{"compound": "tetragonal ZrSiSb", "space_group": "P4/nmm", "method": "DFT-r2SCAN", "bulk modulus [GPa]": 112}
{"compound": "triclinic CoFe9Tc3(010)", "space_group": "P1", "method": "DFT-r2SCAN", "surface energy σ [J m-2]": 2.61}